{"compound": "BeZn3S4", "space_group": "P-4m2", "method": "GGA-PBEsol", "energy of formation [eV/atom]": -0.88}
{"compound": "LaYMn2Ru2P4", "space_group": "C222", "method": "MS0", "energy of formation [eV/atom]": -0.85}
{"compound": "InAlO3", "space_group": "P21/m", "method": "DFT-LDA", "energy of formation [eV/atom]": -2.57}
{"compound": "intermetallic CoNiAgIr", "space_group": "Pmm2", "method": "MS-B86bl", "energy of formation [eV/atom]": 0.32}